First-principles data

| Compound | Space group | Theory | Remark | me* [mₑ] |
|---|---|---|---|---|
| RbKPtH2 | R3m | PBEsol | - | 0.68 |
| ScCsS2O8 | P-3m1 | LDA | - | 1.08 |
| AlGa2InSbP3 | Pm | r2SCAN | - | 0.16 |
| AlGaPSb | I2_12_12_1 | PBEsol | - | 0.11 |
| Zn4BeMgS6 | P3m1 | MS0 | - | 0.24 |
| K2PdO2 | Cmc21 | PBEsol | doubtful | 2.03 |
| ZnTl2F4 | I4/mmm | TASK | - | 0.51 |
| CdBa2O3 | Immm | mBJ | - | 0.47 |